Q: What does LAK give for PbFBr (Cmcm) (P21/m before relaxation) (remark: doubtful: it includes the strain energy of another functional's geometry)?
A: The relative total energy (Cmcm phase taken as zero) is 0.07 meV atom⁻¹.